Simulation summary

TaNbC2 (space group R-3m) | DFT-LDA | lattice constant a: 3.126 Å | unit-cell parameter c: 15.31 Å | calculated density: 11.45 g cm⁻³ | average nearest-neighbor distance ⟨d$_{NN}$⟩: 2.205 Å | shortest interatomic distance d$_{min}$: 2.200 Å
ZnCdMgS$_{3}$ (space group P3m1, No. 156) | GGA-PBE | lattice constant a: 4.014 Å | unit-cell parameter c: 19.76 Å
NbCo2 (space group R-3m), Ni substituting for Co (site 2 of 2), under +0.5% of biaxial strain in the (111) plane, 6.25% Ni | GGA-PBEsol | lattice constant a: 4.716 Å | unit-cell parameter c: 11.47 Å | average distance from the dopant site to its 6 nearest neighbors: 2.364 Å | relative change in mean atomic volume: 0.118 %
Si4CGe3 (space group Cm) | r²SCAN | lattice constant a: 12.29 Å | b lattice parameter: 3.706 Å | unit-cell parameter c: 6.453 Å